Compound	Symmetry	Theory	Alloy formation enthalpy from the P63mc parent compounds AlAs and AlP [meV per atom]
Al2AsP	Pmc21	PET-OMat-S (machine-learned potential)	3.314